{"compound": "NbPt3", "space_group": "P21/m", "system": "Mn substituting for Pt (site 1 of 4), 8.33% Mn", "method": "r²SCAN", "unit cell dimension a [Å]": 4.879, "unit cell dimension b [Å]": 5.563, "unit-cell parameter c [Å]": 9.344, "doped-site bond distance d_avg, averaged over the 12 nearest neighbours [Å]": 2.794, "ΔV_atom/V_atom [%]": -0.200}
{"compound": "Lu4Te3S3O", "space_group": "C2", "method": "MACE-MPA-0 (machine-learned potential)", "remark": "doubtful: the cell and its end members may not have kept one structure", "mixing enthalpy with respect to C2/m Lu4Te3S4 and C2/m Lu4Te3O4 [meV atom⁻¹]": 86.16}
{"compound": "MgTl2SiTe4", "space_group": "I-42m", "method": "TASK", "hole effective mass (harmonic mean over directions) [m₀]": 0.624}
{"compound": "MgYAl", "space_group": "P63/mmc", "system": "(10-10) surface, 4.4 Å film", "method": "r²SCAN", "WF [eV]": 3.1}
{"compound": "Sr2Pt4Ga3Sn", "space_group": "P-4m2", "method": "HSEsol", "average DOS within approximately ±0.4 eV of the Fermi level [states/eV per atom]": 0.405}
{"compound": "ScBiS3", "space_group": "P21/m", "system": "P_S (next to 3 Bi), 1 in every 24 substituted", "method": "r²SCAN", "total spin moment per cell [μB]": 1, "largest local magnetic moment (spin contribution) [μB]": 0.516}
{"compound": "Hf6AlInP2", "space_group": "Amm2", "method": "HSEsol", "average DOS within approximately ±0.4 eV of the Fermi level [states/eV per atom]": 0.485, "mixing enthalpy with respect to Cmcm Hf3AlP and Cmcm Hf3InP [meV atom⁻¹]": -3.558}
{"compound": "Mg2Pb2SnS5(11-20) surface", "space_group": "R-3m", "system": "t_film = 7.9 Å", "method": "GGA-PBEsol", "avg. NN distance rNN [Å]": 2.544, "height difference between the highest and lowest nuclei in the film [Å]": 7.443, "minimum interatomic distance [Å]": 2.420}
{"compound": "CaRuFeP2", "space_group": "I-4m2", "system": "neutral Fe interstitial, 25-atom cell", "method": "r²SCAN", "average DOS within approximately ±0.4 eV of the Fermi level [states/eV per atom]": 0.390, "spin polarization around the Fermi energy [%]": -4.21, "total spin moment per cell [μB]": 1.588, "largest local magnetic moment (spin contribution) [μB]": 1.471}
{"compound": "Ti2VCN2", "space_group": "I4mm", "system": "neutral Vac_V, 30 atoms/cell", "method": "PBEsol+DMFT", "largest long-lived d-shell local moment in the paramagnetic state [μB]": 0.420, "largest equal-time local magnetic moment of any d shell [μB]": 1.803}
{"compound": "Y3Ru2Au(110) surface", "space_group": "P4/mmm", "system": "t_film = 12.0 Å", "method": "GGA-PBEsol", "WF [eV]": 3.7}
{"compound": "Mg12PtIn3", "space_group": "P4/mmm", "system": "neutral V_In (site 1 of 2), pure-element reservoirs, 32-atom supercell", "method": "HSE", "remark": "doubtful: it includes the strain energy of another functional's geometry", "formation energy [eV]": 1.4}
{"compound": "Ta3V2C5(100) surface", "space_group": "C2/m", "system": "t_film = 4.4 Å", "method": "GGA-PBEsol", "average DOS within approximately ±0.2 eV of the Fermi level [states/eV per atom]": 0.571}
{"compound": "CoNi3B4", "space_group": "Pm", "method": "GGA-PBEsol", "V/N [A^3/atom]": 8}
{"compound": "MgPbSnSe3(11-20) surface", "space_group": "P3m1", "system": "t_film = 8.3 Å", "method": "HSEsol", "remark": "doubtful: it includes the strain energy of another functional's geometry", "surface energy per unit area [J m⁻²]": 0.3}
{"compound": "Nb4Pt5Ge5", "space_group": "P1", "system": "neutral V_Nb, pure-element reservoirs, 28-atom supercell", "method": "HSE", "remark": "doubtful: it includes the strain energy of another functional's geometry", "formation energy [eV]": 4.1}
{"compound": "Nb3B2", "space_group": "P4/mbm", "system": "Ga substituting for B, 1 in 12", "method": "r²SCAN", "unit cell dimension a [Å]": 6.270, "unit-cell parameter c [Å]": 3.315, "avg. dopant–NN distance [Å]": 2.095, "ΔV_atom/V_atom [%]": 2.705}
{"compound": "L21 MnPd2In(110) surface", "system": "t_film = 8.9 Å", "method": "SevenNet-0 (machine-learned potential)", "surface energy per unit area [J m⁻²]": 0.9}
{"compound": "Zn2SiO4 phase II", "system": "Ni_Zn, 1 in every 8 substituted", "lab value": "undoped Zn2SiO4 (willemite, R-3): band gap 5.4 eV", "method": "HSE", "computed largest gap near EF [eV]": 4.288, "computed highest occupied to lowest unoccupied eigenvalue gap [eV]": 4.288, "total spin moment per cell [μB]": 2, "largest local magnetic moment (spin contribution) [μB]": 1.734}
{"compound": "hexagonal LaH3O3(0001) surface", "system": "t_film = 7.6 Å", "method": "HISS", "ionization potential [eV]": 7.3}
{"compound": "Zn4Si3GeAs8", "space_group": "C2", "method": "r²SCAN", "ΔHf [eV atom⁻¹]": -0.2}
{"compound": "NaSrAs(110) surface", "space_group": "F-43m", "system": "t_film = 15.1 Å", "method": "rVV10", "computed direct gap Eg,dir [eV]": 0.916}
{"compound": "CaAgBi", "space_group": "P63mc", "system": "(10-10) surface, 8.3 Å film", "method": "HSEsol", "computed electronic band gap [eV]": 0.4}
{"compound": "Y2RuNi3Ga4", "space_group": "P-4m2", "system": "Sn_Ga (site 2 of 3), 1 in every 16 substituted", "method": "r²SCAN", "average DOS within approximately ±0.4 eV of the Fermi level [states/eV per atom]": 0.542}